Simulation summary

HfTa2Si2C5 [R3m] | PET-OMAD-S (machine-learned potential) | formation enthalpy: 0.0 eV per atom
InGdCl6 [#15] | MACE-MPA-0+D3(BJ) (machine-learned potential) (remark: without LO-TO splitting) | highest optical phonon frequency at Γ: 269 cm-1
Al8Cu [#139] | r2SCAN meta-GGA | average volume per atom: 15 Å³/atom
Kr [#225] | HSE06+D3 | computed minimum direct energy gap: 8.644 eV; vs experimental value: Kr (solid, Fm-3m): band gap = 11.6 eV (single crystal)